## a-InGaZnO4 cooled at a rate of 270 × 10¹² K/s, In atom (bonded to 5 O; to 6 O without the defect; 2.66 Å from the defect) at an O vacancy holding one H (charge -1; as H on metal; the missing O was bonded to 2 In, 1 Ga and 1 Zn; nearest metals In at 1.9 Å, Ga at 1.9 Å, Zn at 2.0 Å, In at 2.7 Å and Ga at 3.6 Å)
DFT-r2SCAN results
remark: not checked against measurements; a learned potential made the glass; it may ionize in a larger cell; metals trap two of the electrons, and in HSE06 such forms are almost never as stable as charge +1; without the cell's charged background, about 0.2 eV higher per unit of positive charge; with the core hole its sign may differ
In 1s binding energy shift without final-state effects, relative to the In average in the defect-free film: 0.56 eV
initial-state In 1s core-level shift (CLS) from the same atom's binding energy in the pristine structure: 0.21 eV

## amorphous In-Ga-Zn oxide (In:Ga:Zn = 1:1:4), In atom (bonded to 5 O; 2.92 Å from the defect) at interstitial H (charge +1; as a hydroxyl; nearest metals Zn at 2.5 Å, In at 2.6 Å, Ga at 2.7 Å, In at 2.8 Å and Zn at 2.9 Å)
DFT-r2SCAN results
remark: not checked against measurements; a learned potential made the glass; without the cell's charged background, about 0.2 eV higher per unit of positive charge; with the core hole its sign may differ
In 1s binding energy shift without final-state effects, relative to the In average in the defect-free film: 0.37 eV
initial-state In 1s core-level shift (CLS) from the same atom's binding energy in the pristine structure: 0.01 eV

## amorphous oxide with a metal composition of In:Ga:Zn = 3:2:1, In atom (bonded to 5 O; 3.96 Å from the defect) at an O vacancy (charge 0; the missing O was bonded to 3 In and 1 Ga; nearest metals Ga at 1.4 Å, In at 1.8 Å, In at 2.3 Å, In at 2.9 Å and Ga at 3.7 Å)
DFT-r2SCAN results
remark: not checked against measurements; a learned potential made the glass; the structure isn't a minimum in HSE06; with the core hole its sign may differ
In 1s binding energy shift without final-state effects, relative to the In average in the defect-free film: -0.05 eV
initial-state In 1s core-level shift (CLS) from the same atom's binding energy in the pristine structure: -0.16 eV

## amorphous oxide with a metal composition of In:Ga:Zn = 4:2:3, In atom (bonded to 6 O; 3.97 Å from the defect) at interstitial H (charge +1; as a hydroxyl; nearest metals Zn at 2.4 Å, Zn at 2.5 Å, Ga at 2.6 Å, In at 2.7 Å and In at 2.8 Å)
DFT-r2SCAN results
remark: not checked against measurements; a learned potential made the glass; without the cell's charged background, about 0.2 eV higher per unit of positive charge; with the core hole its sign may differ
In 1s binding energy shift without final-state effects, relative to the In average in the defect-free film: 0.10 eV
initial-state In 1s core-level shift (CLS) from the same atom's binding energy in the pristine structure: 0.04 eV

## amorphous oxide with a metal composition of In:Ga:Zn = 4:1:1, In atom (bonded to 4 O; to 5 O without the defect; 2.27 Å from the defect) at an O vacancy holding one H (charge -1; as H on metal; the missing O was bonded to 1 In and 2 Ga; nearest metals Zn at 1.7 Å, In at 1.8 Å, In at 2.3 Å, In at 2.4 Å and Ga at 3.5 Å)
DFT-r2SCAN results
remark: not checked against measurements; a learned potential made the glass; metals trap two of the electrons, and in HSE06 such forms are almost never as stable as charge +1; without the cell's charged background, about 0.2 eV higher per unit of positive charge; with the core hole its sign may differ
In 1s binding energy shift without final-state effects, relative to the In average in the defect-free film: 0.88 eV
initial-state In 1s core-level shift (CLS) from the same atom's binding energy in the pristine structure: 0.37 eV

## amorphous oxide with a metal composition of In:Ga:Zn = 10:1:1, In atom (bonded to 6 O; 2.64 Å from the defect) at interstitial H (charge +1; as a hydroxyl; nearest metals In at 2.6 Å, In at 2.6 Å, Ga at 2.7 Å, In at 3.1 Å and Zn at 3.2 Å)
DFT-r2SCAN results
remark: not checked against measurements; a learned potential made the glass; without the cell's charged background, about 0.2 eV higher per unit of positive charge; with the core hole its sign may differ
In 1s binding energy shift without final-state effects, relative to the In average in the defect-free film: -0.22 eV
initial-state In 1s core-level shift (CLS) from the same atom's binding energy in the pristine structure: -0.08 eV

## In-Ga-O in the amorphous phase (In:Ga at. ratio 3:1), In atom (bonded to 5 O; to 6 O without the defect; 2.68 Å from the defect) at an O vacancy holding one H (charge +1; as H on metal; the missing O was bonded to 2 In and 2 Ga; nearest metals Ga at 2.0 Å, In at 2.1 Å, Ga at 2.3 Å, In at 2.7 Å and Ga at 3.3 Å)
DFT-r2SCAN results
remark: not checked against measurements; a learned potential made the glass; without the cell's charged background, about 0.2 eV higher per unit of positive charge; with the core hole its sign may differ
In 1s binding energy shift without final-state effects, relative to the In average in the defect-free film: 0.11 eV
initial-state In 1s core-level shift (CLS) from the same atom's binding energy in the pristine structure: 0.07 eV

## amorphous oxide with a metal composition of In:Ga:Zn = 5:1:6, In atom (bonded to 6 O; to 5 O without the defect; 3.48 Å from the defect) at interstitial H (charge +1; as a hydroxyl; nearest metals Zn at 2.5 Å, In at 2.6 Å, In at 2.7 Å, In at 3.1 Å and Ga at 3.2 Å)
DFT-r2SCAN results
remark: not checked against measurements; a learned potential made the glass; without the cell's charged background, about 0.2 eV higher per unit of positive charge; with the core hole its sign may differ
In 1s binding energy shift without final-state effects, relative to the In average in the defect-free film: 0.22 eV
initial-state In 1s core-level shift (CLS) from the same atom's binding energy in the pristine structure: 0.07 eV

## amorphous oxide with a metal composition of In:Ga:Zn = 3:1:1, In atom (bonded to 6 O; 3.67 Å from the defect) at interstitial H (charge -1; as H on metal; nearest metals In at 1.8 Å, Ga at 1.8 Å, In at 3.1 Å, Ga at 3.1 Å and In at 3.4 Å)
DFT-r2SCAN results
remark: not checked against measurements; a learned potential made the glass; usually not the lowest form at this charge; without the cell's charged background, about 0.2 eV higher per unit of positive charge; with the core hole its sign may differ
In 1s binding energy shift without final-state effects, relative to the In average in the defect-free film: -0.24 eV
initial-state In 1s core-level shift (CLS) from the same atom's binding energy in the pristine structure: -0.08 eV

## amorphous In-Ga-Zn oxide (In:Ga:Zn = 5:1:3), In atom (bonded to 6 O; 3.95 Å from the defect) at an O vacancy (charge 0; the missing O was bonded to 1 Ga and 2 Zn; nearest metals Ga at 1.6 Å, Zn at 1.7 Å, Zn at 1.8 Å, In at 3.0 Å and Ga at 3.4 Å)
DFT-r2SCAN results
remark: not checked against measurements; a learned potential made the glass; with the core hole its sign may differ
In 1s binding energy shift without final-state effects, relative to the In average in the defect-free film: -0.37 eV
initial-state In 1s core-level shift (CLS) from the same atom's binding energy in the pristine structure: -0.02 eV

## amorphous oxide with a metal composition of In:Ga:Zn = 2:1:1, In atom (bonded to 5 O; 3.13 Å from the defect) at an O vacancy (charge 0; the missing O was bonded to 3 In; nearest metals In at 1.7 Å, In at 1.9 Å, In at 2.3 Å, In at 3.1 Å and Ga at 3.3 Å)
DFT-r2SCAN results
remark: not checked against measurements; a learned potential made the glass; with the core hole its sign may differ
In 1s binding energy shift without final-state effects, relative to the In average in the defect-free film: 0.05 eV
initial-state In 1s core-level shift (CLS) from the same atom's binding energy in the pristine structure: 0.02 eV

## amorphous oxide with a metal composition of In:Ga:Zn = 2:2:1, In atom (bonded to 5 O; to 4 O without the defect; 3.98 Å from the defect) at interstitial H (charge -1; as H on metal; nearest metals In at 1.8 Å, In at 2.1 Å, Ga at 3.3 Å, Zn at 3.4 Å and In at 3.6 Å)
DFT-r2SCAN results
remark: not checked against measurements; a learned potential made the glass; usually not the lowest form at this charge; without the cell's charged background, about 0.2 eV higher per unit of positive charge; with the core hole its sign may differ
In 1s binding energy shift without final-state effects, relative to the In average in the defect-free film: -0.13 eV
initial-state In 1s core-level shift (CLS) from the same atom's binding energy in the pristine structure: -0.16 eV

## amorphous oxide with a metal composition of In:Ga:Zn = 2:3:1, In atom (bonded to 5 O; to 6 O without the defect; 2.64 Å from the defect) at an O vacancy holding one H (charge +1; as H on metal; the missing O was bonded to 1 In, 2 Ga and 1 Zn; nearest metals Ga at 2.0 Å, Ga at 2.2 Å, Zn at 2.2 Å, In at 2.6 Å and Ga at 2.9 Å)
DFT-r2SCAN results
remark: not checked against measurements; a learned potential made the glass; includes a lasting rearrangement of the glass; without the cell's charged background, about 0.2 eV higher per unit of positive charge; with the core hole its sign may differ
In 1s binding energy shift without final-state effects, relative to the In average in the defect-free film: 0.23 eV
initial-state In 1s core-level shift (CLS) from the same atom's binding energy in the pristine structure: 0.28 eV

## amorphous In-Zn oxide (In:Zn = 1:3), In atom (bonded to 5 O; 3.69 Å from the defect) at an O vacancy (charge 0; the missing O was bonded to 1 In and 3 Zn; nearest metals Zn at 1.7 Å, In at 1.9 Å, Zn at 2.1 Å, Zn at 2.4 Å and Zn at 3.2 Å)
DFT-r2SCAN results
remark: not checked against measurements; a learned potential made the glass; it may ionize in a larger cell; with the core hole its sign may differ
In 1s binding energy shift without final-state effects, relative to the In average in the defect-free film: -0.17 eV
initial-state In 1s core-level shift (CLS) from the same atom's binding energy in the pristine structure: 0.11 eV

## In-Zn-O in the amorphous phase (In:Zn at. ratio 2:1), In atom (bonded to 5 O; 3.61 Å from the defect) at interstitial H (charge +1; as a hydroxyl; nearest metals Zn at 2.7 Å, In at 2.7 Å, In at 2.9 Å, Zn at 3.0 Å and In at 3.2 Å)
DFT-r2SCAN results
remark: not checked against measurements; a learned potential made the glass; without the cell's charged background, about 0.2 eV higher per unit of positive charge; with the core hole its sign may differ
In 1s binding energy shift without final-state effects, relative to the In average in the defect-free film: -0.05 eV
initial-state In 1s core-level shift (CLS) from the same atom's binding energy in the pristine structure: -0.08 eV

## In-Zn-O in the amorphous phase (In:Zn at. ratio 1:1), In atom (neighbours O at 2.05, 2.13, 2.14, 2.25, 2.36 and 2.41 Å; nearest metal Zn at 2.92 Å), pristine structure from quench run 1
DFT-r2SCAN results
remark: not checked against measurements; a learned potential made the glass
In 1s binding energy shift without final-state effects, relative to the In average in the defect-free film: -0.19 eV